Calculated properties

vdW-DF-cx run on Ga2MgN4Pb (I-42m, tetragonal) finished: orientationally averaged effective hole mass (harmonic average) = 0.250 m0